Relaxed structures from a DFT study of an O vacancy near the interface of amorphous Y2O3 on amorphous SiO2

They can include metastable forms and reference structures, such as a clean host or a free molecule. Learned potentials proposed many of the starting structures, and made any amorphous part.

A periodic cell (O129Si35Y40, charge +1, net moment 1 μB), relaxed in HSE06:
204
Lattice="11 0 0 0 11 0 0 0 24.2653" pbc="T T T"
Y 1.182 0.922 0.053
Si 1.219 5.875 0.175
Y 9.013 6.657 0.432
O 10.754 5.273 0.548
Y 7.252 9.618 0.488
O 10.381 2.25 0.611
Si 4.24 0.879 0.66
O 1.272 7.408 0.725
O 6.901 7.516 0.693
O 8.679 0.232 1.063
O 5.651 0.259 1.077
O 2.356 5.143 1.087
Y 5.071 6.631 1.168
O 5.487 4.536 1.265
O 9.088 8.553 1.443
O 3.258 1.558 1.794
O 7.939 3.051 1.764
O 3.785 8.319 1.762
O 0.746 0.03 1.962
Y 3.727 3.708 2.156
Y 10.074 3.96 2.316
O 8.612 5.817 2.378
O 6.784 9.626 2.648
Y 7.094 1.042 2.677
Y 10.074 9.943 2.789
Y 2.011 7.009 2.853
O 5.556 2.663 3.132
Y 7.566 7.696 3.12
Y 6.928 4.403 3.246
O 5.831 6.387 3.311
Y 1.815 1.03 3.522
O 0.428 2.81 3.633
O 3.255 5.169 3.744
Y 4.713 9.372 3.663
O 0.45 5.636 3.813
O 0.602 8.51 3.765
O 8.819 0.486 4.009
O 8.966 8.711 4.434
O 5.973 0.305 4.512
O 8.815 3.891 4.482
O 3.279 7.859 4.532
O 3.208 10.649 4.462
O 2.932 2.498 4.839
Y 10.283 7.068 4.947
Y 1.641 4.261 5.05
Y 9.934 2.006 5.171
Y 5.062 2.165 5.18
Y 4.573 6.202 5.198
O 6.246 8.278 5.262
O 0.605 0.326 5.4
O 5.987 4.276 5.435
Y 1.822 9.296 5.436
Y 7.519 10.157 5.387
O 0.675 7.514 6.539
O 8.242 2.149 6.646
O 0.488 3.007 6.559
Y 7.925 4.409 6.556
O 8.742 6.511 6.554
O 3.255 5.144 6.83
Y 2.195 1.461 6.855
O 4.339 1.99 7.256
Y 6.528 7.691 7.448
O 4.287 7.944 7.355
O 6.58 10.378 7.424
O 2.254 10.306 7.474
Y 2.353 6.942 7.975
O 6.316 5.471 8.057
Y 4.568 3.871 8.269
Y 4.42 9.979 8.303
Y 7.559 1.143 8.407
Y 10.043 6.806 8.37
O 9.071 8.971 8.426
Y 0.062 10.133 8.38
O 9.065 4.55 8.579
Y 10.903 3.225 8.655
O 0.868 5.33 8.743
O 1.849 2.027 8.941
O 9.849 1.138 8.965
O 0.677 8.204 9.074
O 6.49 2.876 9.393
O 5.956 8.559 9.43
Y 7.352 4.836 9.95
O 2.809 7.01 10.222
O 8.639 6.876 10.297
Y 7.854 9.106 10.285
O 3.374 9.781 10.259
O 3.709 4.214 10.416
O 0.739 10.642 10.368
O 7.73 0.263 10.496
Y 2.536 0.863 10.691
Y 1.681 5.212 10.709
O 0.162 3.476 10.937
O 5.58 5.994 11.038
Y 1.393 8.62 11.044
Y 9.885 0.765 11.116
Y 4.642 8.038 11.134
Y 6.203 1.676 11.445
O 0.034 6.596 11.415
Si 4.68 4.784 11.634
O 9.763 9.507 11.594
Si 9.456 6.462 11.654
O 8.847 4.957 11.885
O 8.309 2.409 11.99
O 5.69 3.657 12.109
O 0.906 1.478 12.324
O 6.438 9.053 12.338
O 4.18 1.007 12.384
Si 0.506 3.01 12.459
O 3.062 8.376 12.727
O 3.653 5.46 12.797
Si 8.77 3.647 12.896
O 1.654 4.076 12.929
O 8.975 7.391 12.905
Si 9.561 8.903 13.073
O 10.248 3.281 13.436
O 6.237 0.301 13.749
O 0.038 8.762 13.731
Si 6.883 9.756 13.727
Si 2.396 5.238 13.814
O 8.525 9.9 13.807
Si 4.575 0.525 13.865
O 1.348 6.48 13.973
O 7.866 4.101 14.122
Si 3.469 8.629 14.256
O 4.099 10.088 14.367
O 4.488 7.501 14.848
Si 0.866 7.823 14.782
O 4.046 1.534 15.008
O 6.57 8.946 15.097
O 6.853 6.324 15.19
O 2.172 8.624 15.222
O 2.697 4.796 15.32
Si 7.379 4.83 15.468
Si 5.917 7.562 15.629
O 0.1 4.258 15.949
O 6.155 3.962 16.033
O 10.987 7.595 16.098
O 1.98 2.59 16.383
Si 1.659 4.156 16.399
Si 3.344 1.746 16.454
O 8.613 4.827 16.524
O 9.403 2.313 16.843
Si 9.852 3.862 16.912
O 2.873 0.404 17.21
O 6.899 1.696 17.255
O 4.385 2.609 17.323
Si 5.929 3.012 17.305
O 5.757 7.52 17.255
Si 10.584 7.923 17.629
O 9.08 8.498 17.623
O 1.763 4.921 17.828
Si 8.401 1.574 17.885
O 4.172 9.382 17.993
O 8.941 0.082 18.136
O 6.794 9.716 18.122
O 10.374 4.062 18.441
O 10.696 6.561 18.443
Si 5.567 8.698 18.363
O 0.498 8.978 18.447
Si 8.345 9.636 18.499
Si 3.413 10.688 18.544
O 6.306 3.837 18.648
Si 0.464 5.196 18.791
O 4.41 0.74 19.251
O 8.347 2.33 19.32
O 2.358 10.196 19.662
Si 7.13 3.219 19.901
Si 1.086 9.245 19.936
O 5.579 8.415 19.967
O 8.498 9.237 20.072
O 0.893 5.258 20.331
Si 4.962 1.153 20.703
O 6.116 2.278 20.724
O 1.375 7.85 20.737
O 7.69 4.393 20.835
O 0.054 10.091 20.865
O 3.272 6.067 21.055
Si 1.691 6.326 21.245
O 5.62 10.818 21.288
O 8.352 6.891 21.382
Si 5.452 9.21 21.407
Si 8.291 8.5 21.474
O 3.742 1.771 21.553
O 5.846 6.085 21.684
Si 7.393 5.641 21.807
Si 4.346 5.785 22.228
O 6.899 8.913 22.222
O 4.2 8.849 22.255
Si 10.679 10.032 22.443
O 4.361 4.175 22.545
O 9.43 8.945 22.571
Si 3.621 2.755 22.832
O 1.296 6.062 22.791
O 10.177 0.447 23.089
O 7.745 5.225 23.327
O 0.981 9.764 23.307
O 8.003 1.867 23.396
O 2.193 2.694 23.477
O 3.99 6.604 23.551
Y 2.845 8.716 23.943
O 4.712 2.178 23.977
Si 9.239 1.32 24.22
Y 6.783 3.392 24.168
O 3.26 10.886 24.163

A periodic cell (O129Si35Y40), relaxed in HSE06:
204
Lattice="11 0 0 0 11 0 0 0 24.2653" pbc="T T T"
Y 1.204 0.968 0.012
Si 1.229 5.907 0.151
Y 9.038 6.708 0.428
O 10.4 2.3 0.544
O 10.764 5.312 0.519
Y 7.291 9.666 0.492
Si 4.262 0.912 0.621
O 1.296 7.445 0.688
O 6.945 7.569 0.651
O 8.704 0.289 1.017
O 2.373 5.167 1.029
O 5.663 0.295 1.072
Y 5.125 6.687 1.147
O 5.516 4.58 1.215
O 9.134 8.601 1.444
O 3.271 1.61 1.731
O 7.931 3.085 1.695
O 3.833 8.382 1.686
O 0.782 0.101 1.916
Y 3.754 3.759 2.094
Y 10.066 3.991 2.29
O 8.616 5.852 2.341
O 6.845 9.676 2.626
Y 7.122 1.113 2.658
Y 2.069 7.072 2.808
Y 10.133 10.006 2.777
O 5.545 2.703 3.132
Y 7.624 7.745 3.141
Y 6.923 4.447 3.212
O 5.871 6.461 3.27
Y 1.857 1.106 3.474
O 0.451 2.858 3.569
O 3.301 5.209 3.642
Y 4.778 9.454 3.623
O 0.71 8.619 3.704
O 0.499 5.743 3.776
O 8.863 0.533 3.953
O 8.797 3.828 4.357
O 3.357 7.949 4.442
O 9.029 8.774 4.441
O 3.281 10.753 4.412
O 6.03 0.39 4.487
O 2.955 2.552 4.913
Y 1.666 4.355 5.025
Y 10.43 7.209 4.957
Y 9.95 2.06 5.119
Y 5.091 2.222 5.215
Y 4.555 6.238 5.168
O 6.301 8.393 5.213
O 0.649 0.379 5.288
O 6.012 4.35 5.378
Y 1.923 9.374 5.395
Y 7.574 10.253 5.364
O 2.887 5.543 6.447
O 9.142 6.279 6.41
O 0.483 3.016 6.545
Y 7.944 4.465 6.525
O 8.234 2.157 6.592
O 0.66 7.907 6.614
Y 2.13 1.445 6.769
O 4.339 1.476 7.229
O 4.221 8.144 7.361
O 6.658 10.415 7.418
Y 6.436 7.964 7.454
O 2.165 10.355 7.486
Y 2.33 7.035 7.945
O 6.707 5.861 7.972
Y 0.053 9.975 8.323
Y 4.35 10.214 8.316
Y 7.645 1.164 8.401
Y 9.975 6.733 8.374
O 8.987 8.876 8.392
Y 10.918 3.253 8.636
O 9.071 4.476 8.603
O 0.849 5.345 8.721
O 9.91 1.131 8.913
O 2.121 2.174 8.941
Y 4.301 2.846 8.903
O 0.596 8.128 9.18
O 6.493 2.855 9.399
O 5.905 8.713 9.487
Y 7.266 4.94 9.835
O 8.635 6.866 10.337
O 2.793 7.029 10.261
Y 7.849 9.086 10.302
O 3.324 9.796 10.302
O 0.73 10.635 10.335
O 7.769 0.253 10.486
O 3.647 4.167 10.636
Y 1.672 5.226 10.682
Y 2.566 0.8 10.838
O 0.198 3.433 10.924
Y 9.925 0.746 11.082
O 5.548 5.986 11.075
Y 4.609 8.063 11.12
Y 1.351 8.619 11.089
Y 6.233 1.621 11.526
O 0.02 6.529 11.488
O 9.776 9.48 11.611
Si 4.701 4.77 11.745
Si 9.436 6.413 11.685
O 8.787 4.92 11.872
O 8.359 2.326 12.059
O 5.723 3.624 12.16
O 0.881 1.471 12.385
O 6.453 9.057 12.373
O 4.196 0.927 12.489
Si 0.519 3.02 12.467
O 3.085 8.423 12.78
Si 8.772 3.624 12.895
O 1.687 4.076 12.932
O 3.738 5.463 12.942
O 8.973 7.359 12.938
Si 9.57 8.868 13.086
O 10.274 3.364 13.434
O 0.06 8.733 13.726
O 6.27 0.271 13.837
Si 2.419 5.219 13.847
Si 6.914 9.727 13.768
O 8.554 9.864 13.847
Si 4.612 0.489 13.969
O 1.376 6.464 14.004
O 7.875 4.059 14.141
Si 3.48 8.629 14.317
O 4.123 10.075 14.518
Si 0.877 7.803 14.792
O 4.483 7.488 14.911
O 4.098 1.542 15.083
O 6.598 8.906 15.13
O 6.845 6.291 15.188
O 2.167 8.612 15.266
O 2.696 4.768 15.358
Si 7.376 4.802 15.466
Si 5.927 7.531 15.651
O 6.146 3.942 16.038
O 0.099 4.248 15.968
O 10.974 7.575 16.095
O 1.978 2.572 16.427
Si 1.654 4.139 16.425
Si 3.357 1.753 16.505
O 8.602 4.824 16.535
O 9.398 2.315 16.84
Si 9.843 3.864 16.92
O 2.889 0.4 17.24
O 6.891 1.693 17.276
Si 5.929 3.017 17.327
O 5.794 7.487 17.283
O 4.379 2.628 17.392
Si 10.591 7.92 17.625
O 9.087 8.495 17.628
O 1.757 4.91 17.85
Si 8.403 1.574 17.883
O 4.183 9.35 17.981
O 8.951 0.084 18.115
O 6.803 9.72 18.097
Si 5.589 8.689 18.358
O 0.515 8.982 18.423
O 10.358 4.068 18.452
O 10.701 6.567 18.454
Si 8.35 9.643 18.486
Si 3.444 10.66 18.549
O 6.342 3.856 18.649
Si 0.456 5.195 18.803
O 4.47 0.687 19.251
O 8.369 2.325 19.32
O 2.382 10.184 19.664
Si 7.162 3.229 19.901
Si 1.097 9.247 19.917
O 5.613 8.437 19.963
O 8.501 9.275 20.064
O 0.897 5.255 20.338
Si 4.998 1.152 20.698
O 6.141 2.286 20.709
O 1.38 7.85 20.708
O 7.726 4.401 20.831
O 0.064 10.098 20.834
O 3.288 6.082 21.028
Si 1.708 6.335 21.229
O 8.376 6.914 21.324
O 5.665 10.837 21.317
Si 5.481 9.226 21.405
O 3.763 1.788 21.508
Si 8.31 8.518 21.459
O 5.871 6.102 21.632
Si 7.421 5.67 21.778
Si 4.375 5.808 22.195
O 4.205 8.867 22.212
O 6.921 8.913 22.216
Si 10.698 10.056 22.417
O 4.396 4.194 22.494
O 9.455 8.96 22.549
Si 3.651 2.778 22.786
O 1.313 6.09 22.769
O 10.193 0.477 23.04
O 8.028 1.911 23.327
O 7.772 5.277 23.298
O 1.003 9.797 23.274
O 2.218 2.731 23.416
O 4.035 6.627 23.518
O 4.744 2.2 23.925
Y 2.872 8.747 23.918
Y 6.807 3.434 24.121
O 3.288 10.923 24.111
Si 9.256 1.367 24.166

A periodic cell (O129Si35Y40, charge -1, net moment 1 μB), relaxed in HSE06:
204
Lattice="11 0 0 0 11 0 0 0 24.2653" pbc="T T T"
Y 1.233 0.972 0.005
Si 1.244 5.889 0.169
Y 9.044 6.688 0.439
O 10.43 2.292 0.547
O 10.775 5.302 0.53
Y 7.308 9.657 0.479
Si 4.295 0.925 0.583
O 6.957 7.553 0.612
O 1.32 7.43 0.696
O 5.713 0.343 1.022
O 8.725 0.283 0.985
O 2.388 5.136 1.032
O 5.517 4.567 1.223
Y 5.144 6.684 1.159
O 9.147 8.596 1.427
O 3.3 1.634 1.68
O 7.941 3.075 1.688
O 3.848 8.373 1.685
O 0.832 0.094 1.898
Y 3.774 3.764 2.155
Y 10.076 3.976 2.331
O 8.616 5.848 2.347
O 6.826 9.657 2.579
Y 7.149 1.096 2.666
Y 2.102 7.085 2.823
Y 10.174 10.004 2.755
O 5.568 2.687 3.146
Y 7.635 7.747 3.145
Y 6.936 4.441 3.22
O 5.881 6.462 3.274
Y 1.898 1.132 3.46
O 0.467 2.858 3.587
O 3.305 5.244 3.658
O 0.744 8.631 3.689
Y 4.847 9.461 3.696
O 0.508 5.751 3.773
O 8.906 0.522 3.905
O 8.805 3.795 4.335
O 9.061 8.766 4.395
O 3.351 10.791 4.418
O 6.12 0.375 4.512
O 3.385 7.972 4.455
O 2.998 2.588 4.884
Y 1.66 4.357 5.025
Y 10.461 7.229 4.962
O 0.744 0.412 5.208
Y 9.934 1.999 5.176
Y 5.144 2.193 5.235
Y 4.565 6.254 5.201
O 6.361 8.374 5.234
O 6.003 4.374 5.367
Y 1.944 9.421 5.379
Y 7.706 10.249 5.426
O 2.864 5.567 6.449
O 9.19 6.259 6.394
Y 7.924 4.49 6.521
O 8.116 2.275 6.584
O 0.477 3.013 6.553
O 0.676 7.976 6.592
Y 2.136 1.469 6.755
O 4.323 1.496 7.227
O 4.201 8.163 7.365
O 6.552 10.42 7.421
Y 6.491 8.005 7.489
O 2.117 10.392 7.484
Y 2.293 7.067 7.926
O 6.715 5.871 7.992
Y 10.971 10.009 8.225
Y 7.703 1.112 8.334
Y 4.35 10.216 8.299
Y 9.903 6.711 8.399
O 8.758 8.719 8.394
Y 10.917 3.265 8.649
O 9.062 4.495 8.63
O 0.835 5.363 8.731
O 2.113 2.206 8.939
Y 4.299 2.853 8.902
O 9.893 1.221 8.976
O 0.486 8.156 9.148
O 6.485 2.828 9.428
O 5.86 8.727 9.52
Y 7.252 4.923 9.847
O 2.742 7.057 10.238
O 3.274 9.799 10.304
O 0.682 10.66 10.283
O 8.6 6.838 10.397
Y 7.798 9.048 10.354
O 7.762 0.222 10.481
O 3.633 4.179 10.644
Y 1.658 5.241 10.68
Y 2.535 0.804 10.802
O 0.197 3.453 10.944
Y 1.287 8.654 11.028
Y 9.899 0.742 11.088
O 5.526 5.996 11.081
Y 4.549 8.067 11.113
Y 6.222 1.626 11.471
O 0.005 6.529 11.509
O 9.787 9.451 11.629
Si 4.691 4.773 11.749
Si 9.425 6.397 11.725
O 8.787 4.9 11.919
O 8.341 2.307 12.082
O 5.717 3.63 12.165
O 0.886 1.465 12.381
O 6.416 9.043 12.402
O 4.192 0.924 12.473
Si 0.52 3.012 12.474
O 3.044 8.418 12.787
Si 8.769 3.594 12.92
O 1.681 4.065 12.96
O 3.728 5.465 12.952
O 8.971 7.346 12.983
Si 9.564 8.859 13.108
O 10.272 3.324 13.454
O 0.036 8.742 13.784
Si 6.894 9.728 13.779
O 8.535 9.865 13.844
O 6.256 0.269 13.857
Si 2.412 5.218 13.854
Si 4.598 0.49 13.953
O 1.363 6.457 14.017
O 7.88 4.025 14.177
Si 3.464 8.629 14.313
O 4.104 10.077 14.512
Si 0.875 7.795 14.809
O 4.479 7.492 14.904
O 4.073 1.541 15.071
O 6.596 8.906 15.149
O 6.842 6.286 15.183
O 2.167 8.601 15.285
O 2.694 4.775 15.371
Si 7.37 4.799 15.476
Si 5.921 7.526 15.645
O 0.091 4.258 15.976
O 6.13 3.954 16.053
O 10.994 7.535 16.123
O 1.968 2.58 16.437
Si 1.647 4.148 16.431
Si 3.343 1.751 16.497
O 8.59 4.826 16.556
O 9.399 2.318 16.839
Si 9.838 3.869 16.928
O 2.874 0.401 17.239
O 6.89 1.697 17.271
Si 5.918 3.014 17.329
O 5.79 7.471 17.279
O 4.371 2.617 17.386
Si 10.598 7.91 17.639
O 9.1 8.5 17.616
Si 8.4 1.577 17.878
O 1.748 4.92 17.857
O 4.189 9.347 17.949
O 8.945 0.086 18.112
O 6.807 9.707 18.085
Si 5.589 8.682 18.345
O 0.527 8.975 18.426
O 10.358 4.067 18.46
O 10.685 6.567 18.491
Si 8.354 9.639 18.478
Si 3.452 10.652 18.534
O 6.323 3.846 18.657
Si 0.452 5.195 18.819
O 4.493 0.669 19.226
O 8.371 2.334 19.31
O 2.404 10.165 19.658
Si 7.16 3.227 19.902
O 5.602 8.439 19.948
Si 1.109 9.24 19.92
O 8.509 9.261 20.051
O 0.905 5.247 20.349
Si 4.998 1.144 20.68
O 6.158 2.262 20.704
O 1.372 7.843 20.713
O 7.721 4.407 20.819
O 0.081 10.105 20.827
O 3.293 6.101 21.027
Si 1.712 6.332 21.243
O 8.384 6.91 21.332
O 5.642 10.829 21.319
O 3.753 1.805 21.449
Si 5.475 9.216 21.399
Si 8.318 8.516 21.455
O 5.878 6.115 21.629
Si 7.422 5.667 21.784
Si 4.381 5.816 22.194
O 4.204 8.84 22.204
O 6.923 8.915 22.195
Si 10.716 10.06 22.413
O 4.394 4.2 22.454
O 9.463 8.973 22.534
Si 3.651 2.783 22.744
O 1.322 6.078 22.779
O 10.223 0.486 23.023
O 8.074 1.939 23.301
O 7.773 5.256 23.295
O 1.018 9.785 23.268
O 2.215 2.726 23.359
O 4.044 6.617 23.526
O 4.759 2.193 23.853
Y 2.889 8.739 23.94
Y 6.813 3.411 24.136
O 3.321 10.917 24.091
Si 9.283 1.374 24.155
